First-principles data

revPBE+D3 predicts that the (100) surface of Ga2PAs (Pmn21) (7.9 Å film) (remark: doubtful: it includes the strain energy of another functional's geometry) has a surface energy per unit area of 0.92 J/m^2.
DFT-LDA predicts that a Heusler TiCo2Sn(110) slab (Fm-3m, #225) (8.5-Å-thick slab) has a density of states within about 0.2 eV of the Fermi energy of 0.900 states/eV per atom, an electron spin polarization in an energy window around EF of 0.09 % and a largest single-site spin moment (m_max) of 0.217 Bohr magnetons.